First-principles data

We ran TASK on GaSc₃O [Cmcm, #63] and found that its density of electronic states g(E) within roughly 0.4 eV on either side of the Fermi level is 0.552 states/eV per atom.

When Au₈TaSc [P4/m, #83] is calculated with PBEsol, the density of electronic states g(E) within roughly 0.4 eV on either side of the Fermi level is 0.373 states/eV per atom, the VRH shear modulus G is 48.13 GPa, the E_VRH is 132.3 GPa, the highest Γ-point phonon frequency of the simulation cell is 228.5 cm⁻¹, the mixing energy relative to TaAu₄ and ScAu₄ in the I4/m structure is -26.35 meV/atom and the Poisson's ratio (Voigt–Reuss–Hill average) is 0.374.

When Ge-site B (B_Ge) (site 2 of 2) in Ge₂Si₃C₃ [Pm, #6] (1 in every 8 substituted) is calculated with PBEsol, the density of electronic states g(E) within roughly 0.4 eV on either side of the Fermi level is 0.142 states/eV per atom.

We ran r2SCAN-L on HfMoZrSnSe8 [P-1] and found that its density of electronic states g(E) within roughly 0.4 eV on either side of the Fermi level is 0.447 states/eV per atom.

When Sb-site Sn (Sn_Sb) (site 3 of 3) in Mo₂Sb₃ [C2/m, #12] (1 in every 18 substituted) is calculated with HSEsol (remark: doubtful: the average over energy may be far from the value at the Fermi level itself, and can even change the other way), the density of electronic states g(E) within roughly 0.4 eV on either side of the Fermi level is 0.323 states/eV per atom.

We ran r2SCAN on Ga₁₂NiFe₃ [Amm2, #38] and found that its density of electronic states g(E) within roughly 0.4 eV on either side of the Fermi level is 0.216 states/eV per atom, its spin polarisation near the Fermi level is 30.32 % and its largest local magnetic moment (spin contribution) is 0.844 μB.

When a neutral La vacancy (V_La) (next to 3 Ge and 3 Te) in La₆Ge₂Te₃S [P1̄, #2] (36 atoms/cell) is calculated with PBEsol, the density of electronic states g(E) within roughly 0.4 eV on either side of the Fermi level is 0.421 states/eV per atom.

When Zn-site Cd (Cd_Zn) (site 1 of 3) in SnZn₄Ag₃Sr₂ [C222, #21] (1 in every 12 substituted) is calculated with SG4, the density of electronic states g(E) within roughly 0.4 eV on either side of the Fermi level is 0.452 states/eV per atom.

We ran PBEsol on In₂MgP₂ [P6₃/mmc, #194] and found that its density of electronic states g(E) within roughly 0.4 eV on either side of the Fermi level is 0.085 states/eV per atom.

We ran WC on Ru-site Ag (Ag_Ru) (next to 8 Al, 2 Co, 1 Ni and 3 Ru) in Al₆Ni₂CoRu₃ [Amm2, #38] (1 in every 6 substituted) and found that its density of electronic states g(E) within roughly 0.4 eV on either side of the Fermi level is 0.393 states/eV per atom.

When a neutral Si vacancy (V_Si) (site 2 of 6) in Si₅C [P4̄m2, #115] (48 atoms/cell) is calculated with r2SCAN (remark: doubtful), the density of electronic states g(E) within roughly 0.4 eV on either side of the Fermi level is 0.115 states/eV per atom.

When a neutral Ni antisite on the Bi site (Ni_Bi) in Bi₂PtNiO₈ [P2/m, #10] (24 atoms/cell) is calculated with r2SCAN, the density of electronic states g(E) within roughly 0.4 eV on either side of the Fermi level is 0.406 states/eV per atom, the spin polarisation near the Fermi level is -13.24 % and the largest local magnetic moment (spin contribution) is 1.443 μB.

We ran LAK on GaZr₂C [R3̄m, #166] and found that its density of electronic states g(E) within roughly 0.4 eV on either side of the Fermi level is 0.316 states/eV per atom.

We ran PBEsol on Si-site Pt (Pt_Si) in hexagonal yttrium disilicide (1 in every 16 substituted) and found that its density of electronic states g(E) within roughly 0.4 eV on either side of the Fermi level is 0.416 states/eV per atom.

We ran PBEsol on InHf₅ [P4/mmm, #123] and found that its density of electronic states g(E) within roughly 0.4 eV on either side of the Fermi level is 1.063 states/eV per atom.

We ran r2SCAN on Sn₃Co₂Mn [Cmmm, #65] and found that its density of electronic states g(E) within roughly 0.4 eV on either side of the Fermi level is 0.619 states/eV per atom, its spin polarisation near the Fermi level is -11.59 % and its largest local magnetic moment (spin contribution) is 3.428 μB.

When O-site Cl (Cl_O) in Nb₂O₂F₃ [C2/c, #15] (1 in every 8 substituted) is calculated with r2SCAN+D3(BJ), the density of electronic states g(E) within roughly 0.4 eV on either side of the Fermi level is 0.303 states/eV per atom.

We ran SOGGA on CuRhIrSc₃ [C2/m, #12] and found that its density of electronic states g(E) within roughly 0.4 eV on either side of the Fermi level is 0.571 states/eV per atom.

When In₃YN₄ [Pm3̄m, #221] is calculated with r2SCAN, the density of electronic states g(E) within roughly 0.4 eV on either side of the Fermi level is 0.124 states/eV per atom.

We ran rVV10 on ZrHf₂Se₂Te₄ [P3m1, #156] and found that its density of electronic states g(E) within roughly 0.4 eV on either side of the Fermi level is 0.253 states/eV per atom.

When Bi₂SnY₄ [I4̄2d, #122] is calculated with PBEsol, the density of electronic states g(E) within roughly 0.4 eV on either side of the Fermi level is 0.857 states/eV per atom.

When a neutral In vacancy (V_In) in InPdTiMg [P4mm, #99] (32 atoms/cell) is calculated with HSE06, the density of electronic states g(E) within roughly 0.4 eV on either side of the Fermi level is 0.541 states/eV per atom.

We ran PBEsol on Ge substituting for Sb in Y4As3Sb [Cmmm] (1 in 4) and found that its density of electronic states g(E) within roughly 0.4 eV on either side of the Fermi level is 0.222 states/eV per atom.

We ran HSE06 on a neutral Au vacancy (next to 3 As) in Ba2Au2SnAs [P-6m2] (24-atom cell) and found that its density of electronic states g(E) within roughly 0.4 eV on either side of the Fermi level is 0.483 states/eV per atom.

When a neutral Ta vacancy (V_Ta) (next to 4 S and 2 Se) in MoTa₃S₆Se₂ [Imm2, #44] (24 atoms/cell) is calculated with r2SCAN, the density of electronic states g(E) within roughly 0.4 eV on either side of the Fermi level is 0.561 states/eV per atom.

We ran BLYP on MoZr₂SnS₈ [C2/m, #12] and found that its density of electronic states g(E) within roughly 0.4 eV on either side of the Fermi level is 0.418 states/eV per atom.

When a neutral Ga vacancy (V_Ga) (site 3 of 3) in SnGa₄In₃Ba₂ [P4̄m2, #115] (30 atoms/cell) is calculated with SG4, the density of electronic states g(E) within roughly 0.4 eV on either side of the Fermi level is 0.372 states/eV per atom.

We ran r2SCAN+SOC on In-site Ga (Ga_In) in Al₂InIr₃ [P4/mmm, #123] (1 in every 4 substituted) and found that its density of electronic states g(E) within roughly 0.4 eV on either side of the Fermi level is 0.231 states/eV per atom.

When Cd substituting for Sn in Y4Zn3Sn [R-3m] (14.3% Cd) is calculated with PBEsol, the density of electronic states g(E) within roughly 0.4 eV on either side of the Fermi level is 0.743 states/eV per atom.

When PtRu₅CoNb₅ [Imm2, #44] is calculated with HISS, the density of electronic states g(E) within roughly 0.4 eV on either side of the Fermi level is 0.495 states/eV per atom.

When a neutral Ga antisite on the vanadium site (Ga_V) in Ga₂Mo₃VC₂ [P3m1, #156] (32 atoms/cell) is calculated with OFR2, the density of electronic states g(E) within roughly 0.4 eV on either side of the Fermi level is 0.574 states/eV per atom.

When Co₆USc₃Ge₂ [P3m1, #156] is calculated with AM05, the density of electronic states g(E) within roughly 0.4 eV on either side of the Fermi level is 1.115 states/eV per atom and the mixing energy relative to U₂Co₃Ge and Sc₂Co₃Ge in the P63/mmc structure is 31.37 meV/atom.